Calculations on a Ga atom (bonded to 4 O; 3.48 Å from the defect) at interstitial H (charge +1; as a hydroxyl; nearest metals Ga at 2.4 Å, Ga at 2.5 Å, Ga at 2.5 Å, Ga at 2.6 Å and Zn at 2.8 Å) in low-density a-InGaZnO₄ model with ρ = 5.24 g·cm⁻³ with r²SCAN (remark: such values missed their lab check; a learned potential made the glass; the sign means little, as η is near 1) yield a ⁷¹Ga quadrupolar coupling constant C_Q of -19.5 MHz and an electric field gradient asymmetry parameter of 0.94.